When Mn₂MoO₆ in P4₂/mnm is calculated with r²SCAN+U, the bulk modulus is 187 GPa.
When Gd2MoO6 in I-42m is calculated with DFT-r2SCAN, the bulk modulus is 126 GPa.
When Gd₄RuCd in F-43m is calculated with DFT-r2SCAN, the bulk modulus is 57 GPa.
When K2PtAs2 in Cmcm is calculated with r²SCAN+rVV10, the bulk modulus is 26 GPa.
When YTa₄C₄ in I4/m is calculated with DFT-r2SCAN, the bulk modulus is 236 GPa.
When Y₂AlSb in Amm2 is calculated with r²SCAN+rVV10, the bulk modulus is 74 GPa.
When RhSeF in C2/m is calculated with r²SCAN+rVV10, the bulk modulus is 49 GPa.
When K₂BaPbBi₂ in Pmc2₁ is calculated with r²SCAN+rVV10, the bulk modulus is 22 GPa.
We ran r²SCAN+rVV10 on MnSbO in P4/nmm and found that its bulk modulus is 64 GPa.
When VCo4Ga5 in P4/mmm is calculated with DFT-r2SCAN, the bulk modulus is 157 GPa.
When Sr2AgN in R-3m is calculated with r²SCAN+rVV10, the bulk modulus is 42 GPa.
When HgZnSeS in R3m is calculated with r²SCAN+rVV10, the bulk modulus is 64 GPa.
We ran DFT-r2SCAN on Au₂ZnBi in P2₁/m and found that its bulk modulus is 90 GPa.
When Sm₃TiSb₅ in P6₃/mcm is calculated with r²SCAN+rVV10, the bulk modulus is 73 GPa.
We ran DFT-r2SCAN on ScRh₄Zn₈ in I4/mmm and found that its bulk modulus is 130 GPa.
We ran DFT-r2SCAN on Ca₅Cu₂Sn₅ in Immm and found that its bulk modulus is 50 GPa.
We ran DFT-r2SCAN on Mn₃Co₄Ga in I4/mmm and found that its bulk modulus is 198 GPa.
When UIrAl in P-62m is calculated with DFT-r2SCAN, the bulk modulus is 146 GPa.
We ran DFT-r2SCAN on La₂CF₂ in P-3m1 and found that its bulk modulus is 101 GPa.
We ran DFT-r2SCAN on Sr2RhZn3 in Pmm2 and found that its bulk modulus is 47 GPa.
When TiAu4Zn3 in P4/mmm is calculated with DFT-r2SCAN, the bulk modulus is 138 GPa.
We ran DFT-r2SCAN on Bi₂MgSnO₆ in P2₁/c and found that its bulk modulus is 146 GPa.
When YRuP in P-62m is calculated with DFT-r2SCAN, the bulk modulus is 154 GPa.
We ran DFT-r2SCAN on SrCuF₆ in P-1 and found that its bulk modulus is 53 GPa.
We ran DFT-r2SCAN on PdPt₄Cu in P4/mmm and found that its bulk modulus is 235 GPa.
When La7Zn in Fm-3m is calculated with DFT-r2SCAN, the bulk modulus is 28 GPa.
When ZrGa in I41/amd is calculated with DFT-r2SCAN, the bulk modulus is 123 GPa.
When Mo2RhPt in Pmm2 is calculated with DFT-r2SCAN, the bulk modulus is 294 GPa.
We ran r²SCAN+rVV10 on Ca₄Al₂(CO₃)(OH)₁₂·5H₂O in P1 and found that its bulk modulus is 47 GPa.
When Mg₃BiSb in P-1 is calculated with r²SCAN+rVV10, the bulk modulus is 34 GPa.
We ran DFT-r2SCAN on MgSc₂O₄ in Fd-3m and found that its bulk modulus is 156 GPa.
When Sc₂AgS in Cmcm is calculated with DFT-r2SCAN, the bulk modulus is 94 GPa.